First-principles data

## reaction Ru(EtCp)(dmpd)* → Ru(CH3C(CH2)CHC(CH2)CH2)(EtCp)* + H* on Ru(10-15) precovered with 11.8 H per nm², 1.69 nm² cell, dmpd: 2,4-dimethylpentadienyl
harmonic transition-state theory on rev-vdW-DF2 results
remark: this method missed its lab check on clean surfaces' barriers; may be too fast, as any rise to the separated fragments isn't counted
log10 of the rate constant of the forward reaction in s⁻¹ at 200 °C: 6.9
log10 of the rate constant of the forward reaction in s⁻¹ at 300 °C: 8.0
log10 of the rate constant of the forward reaction in s⁻¹ at 400 °C: 8.7
log10 γ (reaction probability per gas-phase collision with the surface, no blocking by the layer, 300 °C): 0.0

## reaction MoCp(CO)2(NO)* → MoCp(CO)2* + NO* on Mo(111)
harmonic transition-state theory on RPBE//rev-vdW-DF2 results
remark: an adsorbate's ring lies on the surface, and has nearly left its metal; it probably has a faster way to split
log10 of the rate constant of the forward reaction in s⁻¹ at 200 °C: 13.0
log10 of the rate constant of the forward reaction in s⁻¹ at 300 °C: 13.0
log10 of the rate constant of the forward reaction in s⁻¹ at 400 °C: 13.0

## reaction Hf(CH3)2(NH3)Cp2* → Hf(CH3)2Cp2* + NH3* on Hf/N-terminated HfN(100)
harmonic transition-state theory on RPBE//rev-vdW-DF2 results
remark: an adsorbate's ring lies on the surface, and has nearly left its metal; no saddle was found on the path
log10 of the rate constant of the forward reaction in s⁻¹ at 200 °C: 13.0
log10 of the rate constant of the forward reaction in s⁻¹ at 300 °C: 13.1
log10 of the rate constant of the forward reaction in s⁻¹ at 400 °C: 13.1

## SiBrI3* dissociation into SiI3* and Br* on the Si-terminated C49-TiSi2(021) surface (a < c < b)
harmonic transition-state theory on r2SCAN+rVV10//rev-vdW-DF2 results
remark: the same calculation in rev-vdW-DF2 missed its lab check on barriers; a lower path, on which other bonds change too, may exist; further bonds break past the saddle
log10 of the rate constant of the forward reaction in s⁻¹ at 200 °C: 7.2
log10 of the rate constant of the forward reaction in s⁻¹ at 300 °C: 8.2
log10 of the rate constant of the forward reaction in s⁻¹ at 400 °C: 8.9
log10 of the reactive sticking probability at 300 °C: -4.6

## the reaction Rh(EtCp)(chd)* → Rh(EtCp)* + chd* on Rh(111) precovered with 1.3 (EtCp) per nm², 1.57 nm² cell, chd: 1,3-cyclohexadiene
harmonic transition-state theory on RPBE//rev-vdW-DF2 results
remark: a lower path may have been missed; only an estimate, as no saddle converged; may be too fast, as any rise to the separated fragments isn't counted; the reactant is unbound in this method, so this means little
log10 of the rate constant of the forward reaction in s⁻¹ at 200 °C: -24.3
log10 of the rate constant of the forward reaction in s⁻¹ at 300 °C: -17.7
log10 of the rate constant of the forward reaction in s⁻¹ at 400 °C: -13.1

## CH3CH(CH2)CH3 ligand loss, Al(CH3CH(CH2)CH3)2(C5H4Et)(ads) → Al(CH3CH(CH2)CH3)(C5H4Et)(ads) + CH3CH(CH2)CH3(ads), on the Al-terminated RuAl(100) surface
harmonic transition-state theory on optB88-vdW//rev-vdW-DF2 results
remark: the same calculation in rev-vdW-DF2 missed its lab check on barriers; an adsorbate's ring lies on the surface, and has nearly left its metal
log10 of the rate constant of the forward reaction in s⁻¹ at 200 °C: 6.2
log10 of the rate constant of the forward reaction in s⁻¹ at 300 °C: 7.1
log10 of the rate constant of the forward reaction in s⁻¹ at 400 °C: 7.8

## CO2* → CO* + O* on Ir(111) at a CO precoverage of 3.9 nm⁻², 1.03 nm² of surface per periodic cell
harmonic transition-state theory on rev-vdW-DF2 results
remark: this method missed its lab check on clean surfaces' barriers
log10 of the rate constant of the forward reaction in s⁻¹ at 200 °C: 3.4
log10 of the rate constant of the forward reaction in s⁻¹ at 300 °C: 4.7
log10 of the rate constant of the forward reaction in s⁻¹ at 400 °C: 5.6
log₁₀(k_−1/s⁻¹), reverse step, per site with θ = 1 for each reacting adsorbate, T = 300 °C: 1.6
log10 γ (reaction probability per gas-phase collision with the surface, no blocking by the layer, 300 °C): -8.0

## reaction C6H6* → cyclo[CCHCHCHCHCH]* + H* on Mo/Si-terminated tetragonal MoSi2(110)
harmonic transition-state theory on optB88-vdW//rev-vdW-DF2 results
remark: the same calculation in rev-vdW-DF2 missed its lab check on barriers
log10 of the rate constant of the forward reaction in s⁻¹ at 200 °C: 3.9
log10 of the rate constant of the forward reaction in s⁻¹ at 300 °C: 5.3
log10 of the rate constant of the forward reaction in s⁻¹ at 400 °C: 6.2
log₁₀(k_−1/s⁻¹), reverse step, per site with θ = 1 for each reacting adsorbate, T = 300 °C: 7.0
log10 of the reactive sticking probability at 300 °C: -3.4

## reaction SiH3Cl* → SiH3* + Cl* on Si-terminated PtSi(011) (axes b < a < c) precovered with 3.8 CH3 per nm², 1.58 nm² of surface per periodic cell
harmonic transition-state theory on RPBE//rev-vdW-DF2 results
remark: the reactant is unbound in this method, so this means little
log10 of the rate constant of the forward reaction in s⁻¹ at 200 °C: 3.0
log10 of the rate constant of the forward reaction in s⁻¹ at 300 °C: 4.5
log10 of the rate constant of the forward reaction in s⁻¹ at 400 °C: 5.6

## reaction O2* → 2 O* on Al/Cu-terminated θ-CuAl2(101)
harmonic transition-state theory on RPBE//rev-vdW-DF2 results
remark: it probably has a faster way to split
log10 of the rate constant of the forward reaction in s⁻¹ at 200 °C: 12.7
log10 of the rate constant of the forward reaction in s⁻¹ at 300 °C: 12.8
log10 of the rate constant of the forward reaction in s⁻¹ at 400 °C: 12.8
log₁₀(k_−1/s⁻¹), reverse step, per site with θ = 1 for each reacting adsorbate, T = 300 °C: -25.7
log10 of the reactive sticking probability at 300 °C: 0.0

## reaction CH2N* → HCN* + H* on Al-terminated D023-ZrAl3(110)
harmonic transition-state theory on r2SCAN+rVV10//rev-vdW-DF2 results
remark: the same calculation in rev-vdW-DF2 missed its lab check on barriers
log10 of the rate constant of the forward reaction in s⁻¹ at 200 °C: 0.6
log10 of the rate constant of the forward reaction in s⁻¹ at 300 °C: 2.7
log10 of the rate constant of the forward reaction in s⁻¹ at 400 °C: 4.3
log₁₀(k_−1/s⁻¹), reverse step, per site with θ = 1 for each reacting adsorbate, T = 300 °C: 7.8

## the reaction SiF(CH3)2* → Si(CH3)2* + F* on Pt(111)
harmonic transition-state theory on RPBE//rev-vdW-DF2 results
log10 of the rate constant of the forward reaction in s⁻¹ at 200 °C: -4.6
log10 of the rate constant of the forward reaction in s⁻¹ at 300 °C: -1.6
log10 of the rate constant of the forward reaction in s⁻¹ at 400 °C: 0.6
log₁₀(k_−1/s⁻¹), reverse step, per site with θ = 1 for each reacting adsorbate, T = 300 °C: 11.0

## SiCl2N(C(CH3)(NCH3))(CH3)* → Me-amd* + SiCl2* on the Co/Si-terminated CoSi2(110) surface, Me-amd: N,N'-dimethylacetamidinate
harmonic transition-state theory on RPBE//rev-vdW-DF2 results
log10 of the rate constant of the forward reaction in s⁻¹ at 200 °C: 13.0
log10 of the rate constant of the forward reaction in s⁻¹ at 300 °C: 13.1
log10 of the rate constant of the forward reaction in s⁻¹ at 400 °C: 13.1
log₁₀(k_−1/s⁻¹), reverse step, per site with θ = 1 for each reacting adsorbate, T = 300 °C: 5.8

## Co(CO)3(NO)* → Co(CO)2(NO)* + CO* on H-precovered (4.4 nm⁻²) Al/Co-terminated CoAl(110), 0.91 nm² of surface per periodic cell
harmonic transition-state theory on rev-vdW-DF2 results
remark: this method missed its lab check on clean surfaces' barriers; may be too fast, as any rise to the separated fragments isn't counted
log10 of the rate constant of the forward reaction in s⁻¹ at 200 °C: 10.3
log10 of the rate constant of the forward reaction in s⁻¹ at 300 °C: 10.6
log10 of the rate constant of the forward reaction in s⁻¹ at 400 °C: 10.9
log10 γ (reaction probability per gas-phase collision with the surface, no blocking by the layer, 300 °C): 0.0

## elementary step Si2H6* → SiH3SiH2* + H* on the Si-terminated (210) surface of TiSi (cell with b < c < a)
harmonic transition-state theory on r2SCAN+rVV10//rev-vdW-DF2 results
remark: the same calculation in rev-vdW-DF2 missed its lab check on barriers; an adsorbate has partly split; the barrier may be far too high, as the path may not begin at the reactant's lowest pose; no saddle, as the path falls straight to the products
log10 of the rate constant of the forward reaction in s⁻¹ at 200 °C: 10.0
log10 of the rate constant of the forward reaction in s⁻¹ at 300 °C: 10.5
log10 of the rate constant of the forward reaction in s⁻¹ at 400 °C: 10.9

## reaction SiH3CH3* → CH3* + SiH3* on Si-terminated IrSi(011) (axes b < a < c) precovered with 7.6 Si per nm², 1.57 nm² of surface per periodic cell
harmonic transition-state theory on optB88-vdW//rev-vdW-DF2 results
remark: the same calculation in rev-vdW-DF2 missed its lab check on clean surfaces' barriers; the surface itself rearranges
log10 of the rate constant of the forward reaction in s⁻¹ at 200 °C: -5.7
log10 of the rate constant of the forward reaction in s⁻¹ at 300 °C: -2.8
log10 of the rate constant of the forward reaction in s⁻¹ at 400 °C: -0.8
log₁₀(k_−1/s⁻¹), reverse step, per site with θ = 1 for each reacting adsorbate, T = 300 °C: -9.0
log10 of the reactive sticking probability at 300 °C: -13.9